## low quartz (silica), Ge_Si–V_O pair, net magnetization 1 μB (q = +1), 0 μB (q = 0), metastable geometry for q = 0
HISS results
remark: one charge is never the lowest (negative U); such barriers missed their lab check, and real ones can be far lower
electron capture barrier Eb (classical, CCD, initial charge state q = +1): 1.40 eV
ΔEb for e⁻ capture (Marcus), initial charge state +1: 1.55 eV
ΔEb for hole capture, q = 0 (classical, from potential energy curves along the configuration coordinate): 1.54 eV
nonradiative hole capture barrier in the Marcus approximation, charge state 0 before capture: 1.09 eV

## TiC (space group Fm-3m), Ga migration by the vacancy mechanism, on C's site, paired with a vacancy of C
optB86b-vdW on r2SCAN geometries results
remark: not checked against measurements
impurity–vacancy binding energy (positive if attractive): 0.08 eV

## m-zirconia, Ge_Zr–Sc_Zr pair, charge 0, spin 1/2, about C1 symmetry, nucleus: Zr with 7 O at 2.04 to 2.32 Å, 3.68 Å from the atom with the most spin
HSE06 results
remark: a lower, rearranged state exists; the isotropic part is numerically unsure by about 3 MHz; the isotropic part lacks core polarization
⁹¹Zr hyperfine interaction tensor eigenvalue closest to zero: 0.19 MHz
⁹¹Zr principal hyperfine coupling constant of intermediate magnitude: 3.30 MHz
⁹¹Zr hyperfine interaction tensor eigenvalue of greatest magnitude: 3.71 MHz

## a-GaZnO (Ga:Zn = 1:2), O atom (bonded to 1 Ga and 3 Zn; 3.89 Å from the defect) at an O vacancy (charge +2; the missing O was bonded to 1 Ga and 3 Zn; nearest metals Zn at 2.5 Å, Zn at 2.7 Å, Zn at 2.8 Å, Zn at 2.9 Å and Ga at 3.0 Å)
r2SCAN results
remark: not checked against measurements; a learned potential made the glass; includes a lasting rearrangement of the glass; without the cell's charged background, about 0.2 eV higher per unit of positive charge; with the core hole its sign may differ
initial-state chemical shift of the O 1s binding energy from its mean in the defect-free film: 0.15 eV
change in the atom's initial-state O 1s binding energy on introducing the defect: -0.13 eV

## Ga2O3 (amorphous), O atom (bonded to 3 Ga at 1.86 to 1.95 Å), non-defective cell, melt-quench realization 8
HSE06 on r2SCAN geometries results
remark: such values missed their lab check; a learned potential made the glass
¹⁷O quadrupolar coupling constant C_Q: 6.39 MHz

## NH2NH adsorbed on Rh(211) precovered with 1.7 (EtCp) per nm², 1.78 nm² cell
optB88-vdW//rev-vdW-DF2 results
remark: the same calculation in rev-vdW-DF2 missed its lab check on clean surfaces; the clean surface was searched harder than the layer; the clean surface's cell may differ in width
shift in adsorption energy vs. the clean surface (positive if weaker): 0.20 eV

## gas-phase dissociative ionization e⁻ + Ti(NHMe)(NMe2)3 → Ti(NMe2)3⁺ + NHMe + 2 e⁻
ωB97M-V//ωB97X-D3(BJ) results
remark: not checked against measurements
Eth (thermochemical, 0 K): 9.21 eV

## β-Si3N4(0001) with F and NH coverages of 6.0 and 6.0 nm⁻², one impact of a neutral 25 eV Ar atom, straight down the normal, aimed 0.15 Å off the H atom sitting 0.7 Å above the top and 0.52 Å off the N atom sitting 0.2 Å below the top, slab at 0 K
RPBE molecular dynamics results
remark: not checked against measurements; one trajectory, not a mean
number of slab bonds broken and not re-formed between the remaining atoms after relaxation: 1
bond formation count in the slab between the remaining atoms, after relaxing: 1

## reaction Ru(Me-amd)2(CO)2* → Ru(Me-amd)(CO)2* + Me-amd* on Ru(10-15) precovered with 17.7 Si per nm², 1.69 nm² cell, Me-amd: N,N'-dimethylacetamidinate
rev-vdW-DF2 results
remark: the surface itself rearranges; the layer is metastable; DFT didn't follow the whole path
ruthenium-nitrogen distance in the activated complex (bond being broken): 2.18 Å
absolute value of the transition-state imaginary frequency, frozen slab: 72 cm-1
total net Bader charge of the adsorbed species in the TS geometry: -0.82 e
ZPE correction to the forward barrier: -0.01 eV

## rhombohedral barium titanate, Sn_Ti, each chemical potential set to the energy per atom of the pure element
rev-vdW-DF2 with HSE06 band edges results
remark: not checked against measurements
formation energy ΔEf with the Fermi level at the center of the bandgap: 4.76 eV
energetically most favorable charge state, Fermi level halfway between VBM and CBM: 0.00 e

## sphalerite-structure BeO:Mg (25 at.% of cations), unstressed, disorder represented by a single Be36Mg12O48 quasirandom cell
HSE06 on r2SCAN+rVV10 geometries results
remark: not checked against measurements
total energy difference with respect to the wurtzite phase: 53.1 meV per formula unit

## near-interfacial H_i defect in a heterostructure of a-Al2O3 on bixbyite In2O3(001), 0.6 Å deep in the amorphous Al2O3 measured from interface #2, number of bonds: 1 to O for charge +1 e, 2 to Al for charge -1 e
HISS results
remark: one site in one model; shallow levels aren't counted
energetically favored defect charge across the full bandgap of bixbyite In2O3: 1 e

## HfF4(100) surface with one added formula unit of HfF4, reaction Hf* + 4 F* + 2 Ga(NMe2)3(g) → HfF2(NMe2)2(g) + 2 GaF(NMe2)2(g) at the added Hf atom (originally bonded to 6 F), periodic surface cell, 1.52 nm² in area
RPBE//r2SCAN+rVV10 results
remark: r2SCAN+rVV10 missed its lab check on which materials etch
energy change of the overall reaction per etched atom: 0.49 eV

## bare Co(0001), C atom (bonded to H and 2 C, and to 2 Co of the surface) of intact adsorbed MgCp2, coverage 1.19 per nm²
RPBE ΔSCF on r2SCAN+rVV10 geometries results
remark: not checked against measurements; partly dissociated, with a bond stretched by over 18%; at best metastable, as a reacted form is lower
core-level C 1s binding-energy shift (relative to C bonded to H, 2 C and Mg in gaseous MgCp2, after adding the adsorbate-free surface's work function): -0.47 eV

## amorphous Ru80P20 with one Ru atom replaced by Pt, arithmetic mean over sites
r2SCAN results
remark: this method missed its lab check; a learned potential made the glass; sites were chosen for an easy hop of the host's atom
vacancy-hop activation energy relative to Ru self-diffusion (migration barrier difference minus binding energy): -0.22 eV

## free-standing (011) slab of polar orthorhombic (Pca21) HfO2 with 12 cation layers, bulk polarization along c, pristine surfaces
r2SCAN+rVV10 results
remark: this method missed its lab check; it may have no barrier to the lower form; only metastable
bulk-referenced out-of-plane strain between cation planes 1 and 2 (labeled from the face with positive bound polarization charge): -25.0 %
bulk-referenced out-of-plane strain between cation planes 2 and 3 (labeled from the face with positive bound polarization charge): 15.5 %
bulk-referenced out-of-plane strain between cation planes 3 and 4 (labeled from the face with positive bound polarization charge): -5.1 %
bulk-referenced out-of-plane strain between cation planes 4 and 5 (labeled from the face with positive bound polarization charge): 4.3 %
bulk-referenced out-of-plane strain between cation planes 6 and 7 (labeled from the face with positive bound polarization charge): 2.3 %

## elementary step Si3H8* → SiH3SiHSiH3* + H* on RuSi(110) (CsCl structure, Ru/Si termination) precovered with 7.2 Cl nm⁻², slab area 0.97 × 10⁻¹⁴ cm² per cell
r2SCAN+rVV10//rev-vdW-DF2 results
remark: the same calculation in rev-vdW-DF2 missed its lab check on clean surfaces' barriers; the surface itself rearranges; the layer rearranges into a higher form than its reference, and a lower one may exist; an adsorbate has partly split; an adsorbed state may be short-lived; the barrier may be too high, as the path starts above the reactants' lowest state
reverse barrier height, Eb,rev, from products at infinite separation on the surface: 0.87 eV

## TiN (space group Fm-3m), Mn on Ti's site at the coherent twin boundary through the cations on (111)
PBEsol on r2SCAN geometries results
remark: not checked against measurements
E_seg at the site nearest the fault plane, negative for binding: 0.092 eV
minimum segregation energy among sites near the fault, negative if attractive: 0.001 eV

## bare In0.5Ga0.5As(110) slab, etch step *AsH + HBr(g) → Br (on 1 In) + *AsH-H (HBr splitting its H-Br bond; once the site has reacted with 1 HBr), simulation box with 1.46 nm² in-plane area
r2SCAN+rVV10 results
remark: the alloy is an ordered stand-in
ZPE correction to the activation energy from the adsorbed state: -0.07 eV
vibrational zero-point correction to the saddle-point energy relative to the infinitely separated reactants: -0.06 eV
zero-point energy correction to the adsorption energy prior to reaction: 0.01 eV
zero-point energy difference, product minus isolated reactants: 0.05 eV

## titanium aluminide (space group No. 123), free-standing 0.93 nm diameter [110] nanowire, 4-atom-cell indexing, 12-atom axial period of stoichiometry Al6Ti6
PBEsol on rescaled r2SCAN geometries results
remark: this method missed its lab check on elements' work functions
work function Φ: 4.22 eV

## Mo(N(CH3)2)3(NH3)* → Mo(N(CH3)2)3(NH2)* + H* on Mo/N-terminated β-Mo2N(001)
harmonic transition-state theory on optB88-vdW//rev-vdW-DF2 results
remark: the same calculation in rev-vdW-DF2 missed its lab check on barriers; the barrier may be too low, as DFT didn't follow the whole path
log10 k_fwd (s⁻¹) at 200 °C: 1.5
log10 k_fwd (s⁻¹) at 300 °C: 3.3
log10 k_fwd (s⁻¹) at 400 °C: 4.6
lg(k_rev/s⁻¹) at 300 °C, site-normalised, unit coverages: -6.2

## Mo3Al (space group No. 223), dissolved Co, chemical potentials bounded by the elemental phases or spontaneous vacancy formation, competing compounds not considered
RPBE on r2SCAN geometries results
remark: the same calculation in r2SCAN missed its lab check; this route is in doubt
equilibrium activation energy for diffusion by the Mo vacancy mechanism, relative to its most stable site (Mo-rich limit): 5.91 eV
equilibrium activation energy Q for diffusion via Mo vacancies in the Al-rich limit, measured from its lowest-energy site: 5.10 eV

## carbon (space group No. 227), interstitial H at the Frank partial of interstitial type, Burgers vector 1/3⟨111⟩, line along ⟨110⟩, fault plane (111), core structure: 5/7 ring, with every atom fourfold, one defect per 10.1 Å of line
HSE06 on r2SCAN geometries results
remark: the same calculation in r2SCAN missed its lab check in Si
defect–dislocation binding energy at EF = EV + 0.15 eV, positive for attraction: 3.07 eV
defect–dislocation binding energy at EF = EV + 4.24 eV, positive for attraction: 4.89 eV

## amorphous Ga-Zn oxide (Ga:Zn = 2:1), Ga atom (neighbours O at 1.84, 1.90 and 1.94 Å; H at 1.56 Å; nearest metal Ga at 2.98 Å; 1.56 Å from the defect) at an O vacancy holding one H (charge +1; as H on metal; the missing O was bonded to 3 Ga; nearest metals Ga at 1.6 Å, Ga at 2.7 Å, Ga at 3.2 Å, Ga at 3.4 Å and Zn at 3.4 Å)
LAK ΔSCF on r2SCAN geometries results
remark: not checked against measurements; a learned potential made the glass; without the cell's charged background, about 0.2 eV higher per unit of positive charge
Ga 2p XPS binding energy shift vs. the mean over Ga atoms in the defect-free film: -0.07 eV